Simulation summary

Formula & Space group & Functional & Average distance between Hf and its 12 nearest neighbours [Å] & Average distance between Ti and its 12 nearest neighbours [Å] \\
\hline
ordered Hf$_{0.5}$Ti$_{0.5}$Zr$_{4}$In & C2/m & DFT-r2SCAN & 3.147 & 3.131 \\